Simulation summary

HfW2TiSi4 (Pm); MACE-MPA-0 (machine-learned potential) (remark: doubtful: it relaxed to a cell whose proportions differ from the given one's by over 8%); GH: 68.00 GPa; Hill-averaged Young's modulus: 179.3 GPa; polycrystalline Poisson's ratio ν (Hill average): 0.318; longitudinal wave speed cL in a polycrystal: 5.112 km/s; transverse acoustic velocity vT in polycrystalline form: 2.639 km/s; θD^el: 356.5 K
Nb2MoAu (Fm-3m); MACE-MPA-0 (machine-learned potential) (remark: without LO-TO splitting); highest phonon wavenumber at q = 0 (without LO–TO splitting): 145 cm⁻¹
Mn7Pd (Im-3m); HSE06; C44: 75.30 GPa; maximum local spin moment: 4.331 Bohr magnetons; polycrystalline Poisson's ratio ν (Hill average): 0.254; longitudinal wave speed cL in a polycrystal: 4.612 km/s; transverse acoustic velocity vT in polycrystalline form: 2.648 km/s; θD^el: 340.5 K
RuPtO4 (Cmmm); PBEsol+DMFT; largest persistent d-electron local moment in the paramagnet: 1.280 Bohr magnetons; largest instantaneous d-shell moment m_inst: 1.854 Bohr magnetons
KNa3O2 (P-4m2); PET-OMat-S (machine-learned potential); wavenumber of the lowest-lying optical phonon at the Brillouin zone centre (negative if imaginary): 46.72 cm⁻¹
Sc6In2CN (Fm-3m); r2SCAN; N(E) within ~0.4 eV of EF: 0.340 states/eV per atom
InAuNiSn (P3m1), biaxial ε∥ = +0.75%, (11-20) plane; r2SCAN+rVV10; N(E) within ~0.2 eV of EF: 0.489 states/eV per atom; average band velocity magnitude at EF: 7.815 10⁵ m/s; average in-plane stress (σxx + σyy)/2 (tensile > 0): 0.954 GPa
tetragonal SrTiO3; r2SCAN; wavenumber of the lowest-lying optical phonon at the Brillouin zone centre (negative if imaginary): -86.03 cm⁻¹; ε∞ (isotropic average): 5.648; static refractive index n(0) averaged over directions: 2.377; birefringence (ne − no): 0.002 [observed: SrTiO3 (Pm-3m): refractive index 2.409 (single crystal, at 589 nm); SrTiO3 (perovskite, Pm-3m): electronic permittivity 5.2; SrTiO3 (phase not stated): size of the birefringence 0.0024 (single crystal, fully 18O-substituted, approximate low-temperature maximum, under 1.40 kV/cm along [110], rotating analyzer)]
Ti2TaGe3 (P2/m); r2SCAN; mean atomic volume: 16.0 Å³ per atom
BeHF (I212121); r2SCAN+D3(BJ); calculated energy gap: 7.08 eV
CdHg4SeTe4 (R3m), biaxial ε∥ = +3%, (11-20) plane; Stillinger-Weber (force field); wavenumber of the lowest-lying optical phonon at the Brillouin zone centre (negative if imaginary): 22.94 cm⁻¹
K2CaH3F (Immm); DD-r2SCANH; calculated energy gap: 6.41 eV
In4AlSb3P2 (Cm), +1% biaxial strain in the (001) plane, other dimensions held; r2SCAN; ⟨dNN⟩: 2.599 Å; distance from aluminum to the closest atom in its first coordination shell: 2.384 Å; maximum first-shell Al–neighbour separation r_max: 2.700 Å
In3AlP4 (I-42m), biaxial ε∥ = -0.8%, (100) plane; r2SCAN; E_strained − E_unstrained: 1.020 meV atom⁻¹; average in-plane stress (σxx + σyy)/2 (tensile > 0): -0.849 GPa
PdGa2 (Fm-3m); PBEsol; C44: 24.10 GPa; polycrystalline Poisson's ratio ν (Hill average): 0.419; longitudinal wave speed cL in a polycrystal: 4.102 km/s; transverse acoustic velocity vT in polycrystalline form: 1.530 km/s; θD^el: 200.6 K
GaCl (C2/m); r2SCAN+rVV10; calculated energy gap: 0.74 eV
NaLiMgS2 (P3m1); PBEsol; effective mass of electrons: 0.27 m_e
In3GaTe4 (R3m); HSE06+D3(BJ); mean atomic volume: 32.4 Å³ per atom
Sc2NiZn (Amm2); SevenNet-l3i5 (machine-learned potential); wavenumber of the lowest-lying optical phonon at the Brillouin zone centre (negative if imaginary): 91.68 cm⁻¹
Ge3Si2C (P3m1), biaxial ε∥ = +1%, (10-10) plane; GFN1-xTB (tight binding) (remark: without LO-TO splitting); highest phonon wavenumber at q = 0 (without LO–TO splitting): 694 cm⁻¹
InAl4N5 (Imm2); PET-MAD-S 1.6 (machine-learned potential); E_f: -1.30 eV atom⁻¹
SnZrS2Te2 (Cm); r2SCAN+D3(BJ) (remark: without LO-TO splitting); highest phonon wavenumber at q = 0 (without LO–TO splitting): 311 cm⁻¹
Cd4MgHgSe5Te (Cm); r2SCAN; hole eff. mass (directional harmonic avg.): 0.282 m_e
BaLa3Pd (Pm-3m); HSE06 (remark: doubtful: it includes the strain energy of another functional's geometry); E_f: -0.21 eV atom⁻¹